First-principles data

* LiAg3Sr4As4 in I-42m: SOGGA shear modulus (Hill average) 31.96 GPa, Young's modulus (Hill average) 79.89 GPa, highest zone-centre vibration of the computed cell 351.3 cm⁻¹, energy of mixing from LiSrAs and AgSrAs in the P4/nmm structure -6.927 meV/atom, Poisson's ratio (Hill average) 0.250, longitudinal speed of sound in a polycrystal 4.052 km/s
* Sc3PtCu2 in P2/m, monoclinic: DFT (PBEsol) lattice constant a 4.538 Å, lattice constant b 3.252 Å, lattice constant c 7.197 Å, density 7.533 g/cm³, mean distance to the nearest neighbour 2.780 Å, mean distance from Pt to its 8 nearest neighbours 2.800 Å
* SnCd3SSe3 in R3m, rhombohedral: HSE06 hybrid DFT (remark: doubtful: it includes the strain energy of another functional's geometry) formation energy -0.55 eV/atom
* Ga4P2AsSb in P-4m2: PET-OMat-S (machine-learned potential) shear modulus (Hill average) 37.47 GPa, Young's modulus (Hill average) 93.30 GPa, elastic constant C11 118.1 GPa, elastic constant C12 22.09 GPa, elastic constant C13 43.49 GPa, elastic constant C33 94.55 GPa
* Nb7Cu in P4/mmm, tetragonal, constrained to the Nb7Au lattice: MACE-MPA-0 (machine-learned potential) lowest optical phonon at the zone centre (negative if imaginary) 106.2 cm⁻¹
* CdHgMg5S7 in R3m, rhombohedral: r2SCAN meta-GGA theoretical smallest direct gap 1.730 eV
* RbPSe3 in Immm, orthorhombic: r2SCAN meta-GGA bulk modulus 11 GPa
* BaO3 in Aea2, orthorhombic: DD-r2SCANH theoretical smallest direct gap 6.166 eV
* CaCdZn2S4 in Amm2, orthorhombic, under uniaxial strain of -1.5% in the [100] direction: DFT (PBEsol) lowest optical phonon at the zone centre (negative if imaginary) 41.27 cm⁻¹, mean electronic relative permittivity 5.686, long-wavelength refractive index (mean over directions) 2.385
* Li4Hf2ZnIn5 in I4/mmm, tetragonal: PET-OMAD-S (machine-learned potential) volume 18.3 Å³/atom
* Mg2CdZnO4 in R3m: DFT (PBEsol) (remark: without LO-TO splitting) highest zone-center phonon frequency 587 cm-1
* Nb2GeC MAX phase in P63/mmc, hexagonal: PET-OMat-S (machine-learned potential) lowest optical phonon at the zone centre (negative if imaginary) 91.14 cm⁻¹
* Zr3N2 in R-3m, rhombohedral, pressurized to 3 GPa: r2SCAN meta-GGA (remark: doubtful: the average over energy may be far from the value at the Fermi level itself, and can even change the other way) density of states within about 0.2 eV of the Fermi level 0.425 states/eV per atom
* LaScGeO5 in C2/c, monoclinic: r2SCAN meta-GGA hole mass (harmonic mean over directions) 1.125 m_e
* CaPd2Zn2 in Fmmm, orthorhombic: WC density of states within about 0.4 eV of the Fermi level 0.355 states/eV per atom
* Mg4STe2Se in Pm, monoclinic: HISS transverse speed of sound in a polycrystal 2.225 km/s, elastic Debye temperature 242.9 K
* ordered PbSe0.2Te0.8 in R-3m, rhombohedral: DFT (PBEsol) lowest optical phonon at the zone centre (negative if imaginary) 32.24 cm⁻¹
* MgGeN2 in R-3m: PET-OMat-S+D3(BJ) (machine-learned potential) lowest optical phonon at the zone centre (negative if imaginary) 215.6 cm⁻¹
* Be3N2 in P63/mmc, hexagonal, +2.4% (0001) biaxial strain, out-of-plane dimension fixed: HSE06 hybrid DFT (remark: without LO-TO splitting) highest zone-center phonon frequency 1128 cm-1
* KSe8 in I-4m2: MACE-MPA-0 (machine-learned potential) formation energy -0.16 eV/atom
* MgScPdZn in Imm2, orthorhombic: SevenNet-0 (machine-learned potential) volume 17.6 Å³/atom
* Zr2Se in P63/mmc, hexagonal, (11-20) biaxial strain, ε = +1.5%: HSE06 hybrid DFT theoretical band gap 0.00 eV
* In4GeSb2Te in I-42m, tetragonal: CAM-B3LYP theoretical band gap 2.34 eV
* Zr2VMn in R-3m, rhombohedral, constrained to the Zr2VW lattice: HSE06 hybrid DFT net magnetic moment 0.95 μB/atom